Calculated properties

## Ba1 Pb4 S1 Te4 (#71)
DFT-HSE06 results
ΔH_mix relative to BaPb₄Te₅ (Immm) and BaPb₄S₅ (Immm): 12.76 meV/atom

## (1 1 0) Ag1 Ca1 Sr1 surface (#107), 10.7 Å thin film
WC results
density of electronic states g(E) within roughly 0.2 eV on either side of the Fermi level: 0.906 states/eV per atom

## YScPd4Sn2 (R-3m), In substituting for Sn, 1 in 8
SCAN+rVV10 results
density of electronic states g(E) within roughly 0.4 eV on either side of the Fermi level: 0.459 states/eV per atom

## C2 N4 Si1 (#224), point defect Ni_C, site fraction 1/16
r²SCAN+rVV10 results
substitution energy: 4.13 eV